r²SCAN + SOC predicts that hexagonal GaN2SV4 (P-6m2, no. 187) has an anisotropy constant K of -0.016 MJ/m³ and a magnetocrystalline anisotropy (MCA) of -0.0023 meV per magnetic atom. r²SCAN + SOC gives orthorhombic Ni5Pd6Cu intermetallic (Immm, no. 71) an anisotropy constant K of 0.81 MJ/m³, a magnetocrystalline anisotropy (MCA) of 0.16 meV per magnetic atom, an anisotropy field B_a of 4.3 T, a κ (magnetic hardness) of 2.14 and a theoretical (BH)_max of 44 kJ/m³. r²SCAN + SOC predicts that monoclinic Rh3Pt7 intermetallic (C2/m, no. 12) has an anisotropy constant K of 1.31 MJ/m³, a magnetocrystalline anisotropy (MCA) of 0.41 meV per magnetic atom, an anisotropy field B_a of 7.6 T, a κ (magnetic hardness) of 2.96 and a theoretical (BH)_max of 37 kJ/m³. r²SCAN + SOC gives monoclinic NiRhPd2 intermetallic (Cm, no. 8) an anisotropy constant K of 0.67 MJ/m³, a magnetocrystalline anisotropy (MCA) of 0.11 meV per magnetic atom, an anisotropy field B_a of 3.0 T, a κ (magnetic hardness) of 1.65 and a theoretical (BH)_max of 61 kJ/m³. r²SCAN + SOC predicts that tetragonal V3FePd12 intermetallic (P4/mmm, no. 123) has an anisotropy constant K of 0.43 MJ/m³, a magnetocrystalline anisotropy (MCA) of 0.16 meV per magnetic atom, an anisotropy field B_a of 3.6 T, a κ (magnetic hardness) of 2.45 and a theoretical (BH)_max of 18 kJ/m³. r²SCAN + SOC predicts that rhombohedral titanium vanadium oxide TiVO3 (R3c, no. 161) has an anisotropy constant K of 0.040 MJ/m³ and a magnetocrystalline anisotropy (MCA) of 0.013 meV per magnetic atom. r²SCAN + SOC gives elpasolite Cl6Cs2MoNa an anisotropy constant K of 0.0018 MJ/m³ and a magnetocrystalline anisotropy (MCA) of 0.0031 meV per magnetic atom. When FeHO2 (α (goethite), Pnma) is measured, the magnetic anisotropy constant is 0.06 MJ/m³. r²SCAN + SOC gives epsilon-FeHO2 (Pmn21, no. 31) an anisotropy constant K of 0.15 MJ/m³ and a magnetocrystalline anisotropy (MCA) of 0.032 meV per magnetic atom. r²SCAN + SOC gives monoclinic titanium iron arsenide Ti2FeAs (P21/m, no. 11) an anisotropy constant K of 0.23 MJ/m³ and a magnetocrystalline anisotropy (MCA) of 0.086 meV per magnetic atom. r²SCAN + SOC gives tetragonal manganese nickel germanide Mn3Ni7Ge2 (I4/mmm, no. 139) an anisotropy constant K of -0.70 MJ/m³ and a magnetocrystalline anisotropy (MCA) of -0.062 meV per magnetic atom. r²SCAN + SOC gives orthorhombic nickel platinum antimonide Ni5Pt2Sb (Fmmm, no. 69) an anisotropy constant K of 7.84 MJ/m³, a magnetocrystalline anisotropy (MCA) of 1.0 meV per magnetic atom, an anisotropy field B_a of 58 T, a κ (magnetic hardness) of 9.30 and a theoretical (BH)_max of 23 kJ/m³. r²SCAN + SOC predicts that tetragonal MoFeCo6 intermetallic (P4/mmm, no. 123) has an anisotropy constant K of -0.032 MJ/m³ and a magnetocrystalline anisotropy (MCA) of -0.0026 meV per magnetic atom. r²SCAN + SOC predicts that monoclinic manganese vanadium chloride Mn2VCl6 (C2/m, no. 12) has an anisotropy constant K of 0.13 MJ/m³ and a magnetocrystalline anisotropy (MCA) of 0.054 meV per magnetic atom. r²SCAN + SOC gives Y2CoNi2 (Immm) an anisotropy constant K of 0.057 MJ/m³ and a magnetocrystalline anisotropy (MCA) of 0.032 meV per magnetic atom. r²SCAN + SOC predicts that tetragonal TaNi9In2 intermetallic (P4/mmm, no. 123) has an anisotropy constant K of 0.0094 MJ/m³ and a magnetocrystalline anisotropy (MCA) of 0.0022 meV per magnetic atom. r²SCAN + SOC gives rhombohedral YCo3 intermetallic (R-3m, no. 166) an anisotropy constant K of -0.92 MJ/m³ and a magnetocrystalline anisotropy (MCA) of -0.13 meV per magnetic atom. r²SCAN + SOC predicts that rhombohedral lithium gadolinium telluride LiGdTe2 (R-3m, no. 166) has an anisotropy constant K of 0.081 MJ/m³ and a magnetocrystalline anisotropy (MCA) of 0.059 meV per magnetic atom. r²SCAN + SOC gives Ni3Cu (Pmm2) an anisotropy constant K of 0.19 MJ/m³ and a magnetocrystalline anisotropy (MCA) of 0.017 meV per magnetic atom. r²SCAN + SOC gives tetragonal Mn2FeZn intermetallic (P4mm, no. 99) an anisotropy constant K of -1.90 MJ/m³ and a magnetocrystalline anisotropy (MCA) of -0.21 meV per magnetic atom. r²SCAN + SOC predicts that MgTi5Co6 (Immm) has an anisotropy constant K of 0.0029 MJ/m³ and a magnetocrystalline anisotropy (MCA) of 0.0005 meV per magnetic atom. r²SCAN + SOC predicts that tetragonal Mn2RuRh9 intermetallic (P4/mmm, no. 123) has an anisotropy constant K of -0.65 MJ/m³ and a magnetocrystalline anisotropy (MCA) of -0.33 meV per magnetic atom. r²SCAN + SOC predicts that orthorhombic Fe5NiPt6 intermetallic (Cmmm, no. 65) has an anisotropy constant K of 3.79 MJ/m³, a magnetocrystalline anisotropy (MCA) of 0.65 meV per magnetic atom, an anisotropy field B_a of 6.9 T, a κ (magnetic hardness) of 1.58 and a theoretical (BH)_max of 379 kJ/m³. r²SCAN + SOC gives orthorhombic calcium protactinium molybdenum oxide CaPa2MoO8 (Cmmm, no. 65) an anisotropy constant K of 1.04 MJ/m³ and a magnetocrystalline anisotropy (MCA) of 1.1 meV per magnetic atom. r²SCAN + SOC predicts that orthorhombic SrFe2In3 intermetallic (Cmcm, no. 63) has an anisotropy constant K of 0.72 MJ/m³ and a magnetocrystalline anisotropy (MCA) of 0.31 meV per magnetic atom. r²SCAN + SOC predicts that FePd4Ag (Pmmm) has an anisotropy constant K of 0.0035 MJ/m³ and a magnetocrystalline anisotropy (MCA) of 0.0020 meV per magnetic atom. r²SCAN + SOC gives orthorhombic ScMgCo intermetallic (Cmcm, no. 63) an anisotropy constant K of 0.094 MJ/m³ and a magnetocrystalline anisotropy (MCA) of 0.033 meV per magnetic atom. r²SCAN + SOC gives monoclinic LiO6Si2V (C2/c, no. 15) an anisotropy constant K of 0.0089 MJ/m³ and a magnetocrystalline anisotropy (MCA) of 0.0057 meV per magnetic atom. r²SCAN + SOC gives orthorhombic V4Cr3Co intermetallic (Pmmm, no. 47) an anisotropy constant K of 0.0068 MJ/m³ and a magnetocrystalline anisotropy (MCA) of 0.0005 meV per magnetic atom. r²SCAN + SOC predicts that rhombohedral YSc2Fe9 intermetallic (R-3m, no. 166) has an anisotropy constant K of -0.48 MJ/m³ and a magnetocrystalline anisotropy (MCA) of -0.058 meV per magnetic atom. r²SCAN + SOC gives tetragonal Cu2NiS4Sb (I-42m, no. 121) an anisotropy constant K of -0.18 MJ/m³ and a magnetocrystalline anisotropy (MCA) of -0.17 meV per magnetic atom. r²SCAN + SOC predicts that V3Ni5 (Cmmm) has an anisotropy constant K of 0.0038 MJ/m³ and a magnetocrystalline anisotropy (MCA) of 0.0011 meV per magnetic atom. r²SCAN + SOC gives tetragonal FeCo3 intermetallic (I4/mmm, no. 139) an anisotropy constant K of -0.23 MJ/m³ and a magnetocrystalline anisotropy (MCA) of -0.016 meV per magnetic atom.